DFT results

1. Zn₇MgSe₈ (No. 216), arsenic interstitial (Asᵢ), ordered alloy: r2SCAN with HSE06 band edges (remark: a lower state may be missing) zero-phonon energy for hole capture at a centre of charge 0 1.42 eV, Franck–Condon relaxation energy on hole trapping by the 0 charge state 0.83 eV
2. Ge₄Se₃S (No. 2), tantalum-for-germanium substitution (Ta_Ge), at the 2i position of the ordered alloy, a site surrounded by 1 S and 2 Se atoms at 2.53 Å on average: r2SCAN+rVV10 with HSE06 band edges ZPL position for electron capture by a center of charge +1 0.80 eV
3. zircon (ZrSiO₄), nickel-for-silicon substitution (Ni_Si): DFT-HSE06 (remark: this method missed its lab check on levels) zero-phonon energy for hole capture at a centre of charge -2 3.33 eV, Franck–Condon relaxation energy on hole trapping by the -2 charge state 1.03 eV, mean energy of the phonons coupled to hole capture by a centre of charge -2 83 meV, lower bound on the Huang–Rhys factor S for hole capture in charge state -2 12.4, crossing-point barrier for nonradiative multiphonon hole capture by the center in charge state -2 1.29 eV, vertical emission energy for radiative hole capture by the -2 state 2.30 eV
4. InAlP2 (P-4m2), Mn on In's site: DFT-HSE06 (remark: this method missed its lab check on levels) ZPL position for electron capture by a center of charge 0 1.83 eV, relaxation energy E_rel (electron capture, initial charge 0) 0.21 eV, average phonon energy for electron capture in charge state 0 37 meV, lower limit of the Huang-Rhys parameter for electron capture at q = 0 5.7, classical barrier for nonradiative electron capture in the 0 charge state 3.13 eV, peak emission energy Eem for electron capture at charge 0 (if radiative) 1.62 eV
5. Si2CN4 (Aea2), interstitial Ni: r2SCAN with HSE06 band edges (remark: a lower state may be missing) ZPL position for electron capture by a center of charge +1 2.95 eV, relaxation energy E_rel (electron capture, initial charge +1) 1.75 eV, spectral width of the emission at T = 300 K (e⁻ capture, initial q = +1) 0.81 eV
6. wurtzite cadmium sulfide, palladium interstitial (Pdᵢ): DFT-HSE06 (remark: a lower state may be missing; this method missed its lab check on levels) ZPL position for electron capture by a center of charge +1 1.38 eV, relaxation energy E_rel (electron capture, initial charge +1) 0.44 eV, average phonon energy for electron capture in charge state +1 26 meV, lower limit of the Huang-Rhys parameter for electron capture at q = +1 17.0, classical barrier for nonradiative electron capture in the +1 charge state 0.51 eV, peak emission energy Eem for electron capture at charge +1 (if radiative) 0.94 eV
7. Zn₄SeS₃ (No. 215), iron interstitial (Feᵢ), ordered alloy: DD-RSH-CAM (remark: a lower state may be missing; this method missed its lab check on levels) zero-phonon energy for hole capture at a centre of charge +1 2.45 eV, Franck–Condon relaxation energy on hole trapping by the +1 charge state 0.50 eV, mean energy of the phonons coupled to hole capture by a centre of charge +1 33 meV, lower bound on the Huang–Rhys factor S for hole capture in charge state +1 15.2, crossing-point barrier for nonradiative multiphonon hole capture by the center in charge state +1 1.90 eV, vertical emission energy for radiative hole capture by the +1 state 1.95 eV
8. HfSiO4 (I41/amd), interstitial N: r2SCAN with HSE06 band edges (remark: a lower state may be missing) ZPL position for electron capture by a center of charge 0 4.19 eV, relaxation energy E_rel (electron capture, initial charge 0) 1.58 eV, average phonon energy for electron capture in charge state 0 78 meV, lower limit of the Huang-Rhys parameter for electron capture at q = 0 20.2, classical barrier for nonradiative electron capture in the 0 charge state 1.08 eV, spectral width of the emission at T = 300 K (e⁻ capture, initial q = 0) 0.87 eV
9. 2H-MoS2 (P63/mmc), Rh on Mo's site: DD-RSH-CAM ZPL position for electron capture by a center of charge 0 0.70 eV, classical barrier for nonradiative electron capture in the 0 charge state 0.66 eV, peak emission energy Eem for electron capture at charge 0 (if radiative) 0.57 eV
10. anosovite-type tantalum(V) nitride, cadmium-for-tantalum substitution (Cd_Ta), occupying 8f with 6 N neighbours at an average 2.09 Å: r2SCAN with HSE06 band edges zero-phonon energy for hole capture at a centre of charge +2 1.26 eV, Franck–Condon relaxation energy on hole trapping by the +2 charge state 0.57 eV, mean energy of the phonons coupled to hole capture by a centre of charge +2 129 meV, crossing-point barrier for nonradiative multiphonon hole capture by the center in charge state +2 0.21 eV, photoluminescence linewidth at 300 K for recombination of a valence-band hole with the defect in charge state +2 0.64 eV
11. rhombohedral yttrium oxyfluoride (No. 166), platinum-for-yttrium substitution (Pt_Y): DD-RSH-CAM ZPL position for electron capture by a center of charge 0 5.45 eV, relaxation energy E_rel (electron capture, initial charge 0) 1.33 eV, average phonon energy for electron capture in charge state 0 73 meV, lower limit of the Huang-Rhys parameter for electron capture at q = 0 18.2, classical barrier for nonradiative electron capture in the 0 charge state 3.18 eV, peak emission energy Eem for electron capture at charge 0 (if radiative) 4.11 eV
12. Al₄Sb₃As (No. 215), zinc interstitial (Znᵢ), ordered alloy: r2SCAN+rVV10 with HSE06 band edges (remark: a lower state may be missing) zero-phonon energy for hole capture at a centre of charge 0 0.77 eV, Franck–Condon relaxation energy on hole trapping by the 0 charge state 0.05 eV, photoluminescence linewidth at 300 K for recombination of a valence-band hole with the defect in charge state 0 0.12 eV
13. BiSbTe₃ (No. 10), platinum-for-antimony substitution (Pt_Sb), ordered alloy: r2SCAN+rVV10 with HSE06 band edges (remark: an unsure finite-size correction; this method missed its lab check on levels) zero-phonon energy for hole capture at a centre of charge -1 0.34 eV
14. ferroelectric lithium tantalate (No. 161), bromine-for-oxygen substitution (Br_O): r2SCAN with HSE06 band edges (remark: this method missed its lab check on levels) ZPL position for electron capture by a center of charge +3 3.87 eV, relaxation energy E_rel (electron capture, initial charge +3) 2.38 eV, average phonon energy for electron capture in charge state +3 58 meV, lower limit of the Huang-Rhys parameter for electron capture at q = +3 41.3, classical barrier for nonradiative electron capture in the +3 charge state 0.23 eV, spectral width of the emission at T = 300 K (e⁻ capture, initial q = +3) 0.97 eV